{"compound": "InGaZnO4 in the amorphous phase", "system": "O atom (bonded to 1 In and 3 Zn; 3.97 Å from the defect) at interstitial H (charge +1; as a hydroxyl; nearest metals Ga at 2.3 Å, Zn at 2.4 Å, Zn at 2.6 Å, In at 2.8 Å and In at 2.8 Å)", "method": "HSE06 on r2SCAN geometries", "remark": "such values missed their lab check; a learned potential made the glass; includes a lasting rearrangement of the glass", "quadrupole coupling C_Q of ¹⁷O [MHz]": 4.91}
{"compound": "orthorhombic ReAl6", "space_group": "Cmcm", "method": "RPBE", "remark": "not checked against measurements", "product ρλ of resistivity and mean free path (constant mean free path, along a) [×10⁻¹⁶ Ω m²]": 55.8, "product ρλ of resistivity and mean free path (constant mean free path, along b) [×10⁻¹⁶ Ω m²]": 26.5, "product ρλ of resistivity and mean free path (constant mean free path, along c) [×10⁻¹⁶ Ω m²]": 22.4, "product ρλ of resistivity and mean free path (constant mean free path, averaged over directions) [×10⁻¹⁶ Ω m²]": 29.9}
{"compound": "(2×1) reconstruction of clean Si(001)", "system": "band of the Si-H stretch of SiH bonded to three Si (one mode per cell) at the reacting site after the step NH3(g) → NH2* + H* (at the two atoms of one dimer (bare Si and bare Si)), cell area 2.4 nm²", "method": "DFT-PBEsol", "remark": "the product may have lower forms", "mean length of the stretching bonds [Å]": 1.507}
{"compound": "alpha-quartz SiO2", "system": "lithium–carbon defect pair (Li_i–C_Si), defect charge 0, C1 point symmetry", "method": "RPBE at r2SCAN's lattice", "mean distance from C to 2 O neighbours (for the defect's C) [Å]": 1.356}
{"compound": "free-standing HfO2 slab (parent phase: monoclinic P21/c, orientation: (-101), cation layers: 8)", "system": "H2O coverage of 2 per 35 Å² on each side", "method": "r2SCAN+rVV10", "remark": "not checked against measurements", "mean cation Bader charge in cation layer 1 (counted from the surface, mean of both faces) [e]": 2.65, "mean cation Bader charge in cation layer 2 (counted from the surface, mean of both faces) [e]": 2.65, "mean cation Bader charge in cation layer 3 (counted from the surface, mean of both faces) [e]": 2.65, "mean cation Bader charge in cation layer 4 (counted from the surface, mean of both faces) [e]": 2.65}
{"compound": "the reaction cyclo[CCHCH(O)CH2CH2CH]* → cyclo[CCCH2CH2CH(O)CH]* + H* on Ru(0001)", "method": "r2SCAN+rVV10//rev-vdW-DF2", "remark": "not checked against measurements", "reaction energy (each species adsorbed separately) [eV]": -0.30}
{"compound": "Cu", "space_group": "Fm-3m", "system": "free-standing 0.72 nm thick (100) film, 4 atomic layers, with 7.8 O atoms/nm² adsorbed in an ordered layer on the top face, 300 K, current along [011]", "method": "PBEsol on rescaled r2SCAN geometries", "remark": "not checked against measurements", "ballistic conductance per width (Fermi level shifted by -0.2 eV) [G₀/nm]": 6.36, "ballistic conductance per width (Fermi level shifted by -0.1 eV) [G₀/nm]": 7.14, "ballistic conductance per width (Fermi level shifted by +0.1 eV) [G₀/nm]": 8.04, "ballistic conductance per width (Fermi level shifted by +0.2 eV) [G₀/nm]": 8.52}